Computed values

Within r2SCAN, CoNiPd₂ in P4/mmm, no. 123 is found to have a CIELAB lightness L* of 85, an a* of 0.00, a yellowness (b*) of 4 and a CIELAB chroma of 4.